| Compound | Space group | System | Theory | Calculated band-gap energy [eV] | experiment |
|---|---|---|---|---|---|
| CuMgKSe2 | P2/c, no. 13 | - | DFT-r2SCAN | 2.56 | - |
| NbYMg2O6 | R3, no. 146 | - | WC | 3.72 | - |
| AlBN2 | R3m | at 4.5 GPa | DFT-PBEsol | 2.99 | - |
| chalcopyrite AlAgS2 | - | +2.4% isotropic strain within the (001) plane | AM05 | 1.82 | unstrained AlAgS2 (chalcopyrite, I-42d): band gap = 3.13 eV |
| Cu4Pd | I4/m, no. 87 | - | vdW-DF-C09 | 0.00 | - |
| perovskite ZnKF3 | - | - | M08-HX | 10.65 | - |
| CdBeGe2As4 | I-4, no. 82 | - | r2SCAN+SOC | 0.54 | - |
| SnIr3Ti3Li3Si2 | Imm2, no. 44 | +2.25% biaxial strain in (100), no Poisson relaxation | DFT-HSE06 | 1.72 | - |